Simulation summary

rutile titanium dioxide(100), slab thickness = 4.6 Å by SevenNet-0+D3(BJ) (machine-learned potential) -> surface energy σ 0.92 J m⁻²; vs experimental value: TiO2 (rutile, P42/mnm): mean surface energy 2.2 J/m² (surface enthalpy)
MnP-type platinum silicide(010), slab thickness = 5.4 Å by PET-MAD-S 1.6 (machine-learned potential) -> surface energy σ 1.59 J m⁻²
orthorhombic NiSiTi(001), slab thickness = 3.5 Å by LDA (remark: doubtful: it includes the strain energy of another functional's geometry) -> surface energy σ 2.84 J m⁻²
CuBiS2 [Pnma], (100) surface, 9.2 Å film by PBEsol -> surface energy σ 0.40 J m⁻²